First-principles data

HSE06 hybrid DFT run on wurtzite GaN in P63mc, Zn on Ga's site next to a vacancy of Ga, charge -1, spin 3/2, about C1 symmetry, nucleus: Ga with 4 N at 1.93 to 1.95 Å, 3.86 Å from the atom with the most spin finished: ⁶⁹Ga quadrupole coupling constant = 10.8 MHz, asymmetry parameter η = 0.19, spin-up minus spin-down electron count in the atom's Voronoi cell = -0.004 electrons, s-projected spin magnetization within the atom's PAW sphere = -0.006 electrons, site-projected net spin of p character (PAW sphere) = -0.010 electrons, d-projected spin magnetization within the atom's PAW sphere = 0.009 electrons